Calculated properties

ScSe5 (scandium selenide) (Cmcm) by r2SCAN+D3(BJ) → length of lattice vector a 3.536 Å, b 14.30 Å, lattice parameter c 12.22 Å, theoretical density 4.729 g/cm³, avg. NN distance r_NN 2.516 Å
LuMn6Se8 (Fm-3m), +2% uniaxial strain along [111] by GGA-PBEsol (remark: not the ground state) → length of lattice vector a 11.91 Å, theoretical density 4.473 g/cm³, avg. NN distance r_NN 2.509 Å, shortest Se–neighbor distance in the first coordination shell 2.469 Å, longest Se bond length in the first coordination shell 2.498 Å, ⟨ε_⊥⟩ -0.809 %
LuSe5 (lutetium selenide) (Cmcm), biaxially strained by +1.5% in the (010) plane by r2SCAN+D3(BJ) → length of lattice vector a 3.917 Å, b 14.72 Å, lattice parameter c 11.35 Å, theoretical density 5.783 g/cm³, avg. NN distance r_NN 2.620 Å, shortest Se–neighbor distance in the first coordination shell 2.405 Å
Ru2Ni3Al3Si2 (ruthenium nickel aluminum silicide) (Amm2) by r²SCAN → length of lattice vector a 2.922 Å, b 4.041 Å, lattice parameter c 20.28 Å, theoretical density 7.145 g/cm³, avg. NN distance r_NN 2.444 Å, shortest Al–neighbor distance in the first coordination shell 2.494 Å